Calculated properties

DFT-r2SCAN run on HfMnO9Sr3Ti (No. 156), constrained to the Ba3HfTiMnO9 lattice finished: net spin moment = 0.20 μB/atom
DFT-r2SCAN run on Ag2O4PbSn (No. 187) finished: average volume per atom = 16.8 Å3/atom
PET-OMAD-S+D3(BJ) (machine-learned potential) run on C5H5ClIN (No. 11) finished: formation enthalpy = -0.15 eV atom⁻¹
DFT (LDA) run on LaPt (No. 194) finished: average volume per atom = 25.0 Å3/atom
DFT (LDA) run on Al2N4SnZn (No. 6) finished: CBM effective mass = 0.19 mₑ
PET-MAD-S 1.6 (machine-learned potential) run on CInNNb (No. 187) finished: lowest zone-centre optic mode frequency (negative when imaginary) = 84.14 cm-1
PET-OMAD-S (machine-learned potential) run on CdPbSeTe (No. 156) finished: lowest zone-centre optic mode frequency (negative when imaginary) = 11.57 cm-1
optB88-vdW run on half-Heusler BiNiY, biaxially strained by -1% in the (001) plane finished: lowest zone-centre optic mode frequency (negative when imaginary) = 147.8 cm-1